Simulation summary

compound & space group & method & result \\
\hline
Ru5Pt & Amm2 & r²SCAN & wavelength (dip in reflectance) 660 nm; reflectance (dip in reflectance) 70 % \\
cubic CuTi2Te4 & Fd-3m & r²SCAN+rVV10 & electrons per atom (filled shells, Cu 3d) 9.8; band centre from the Fermi level (filled shells, Cu 3d) -2.81 eV; electrons per atom (filled shells, Ti 3d) 2.8; band centre from the Fermi level (filled shells, Ti 3d) -2.18 eV; electrons per atom (filled shells, Te 5s) 1.8; band centre from the Fermi level (filled shells, Te 5s) -11.52 eV \\